DFT results

## orthorhombic V2W6Sn [No. 71]
DFT-r2SCAN results
cell volume per atom: 16 Å^3/atom

## monoclinic Sc5CuSe5S3 [No. 8]
DFT-HSE06 results
calculated E_gap: 1.9 eV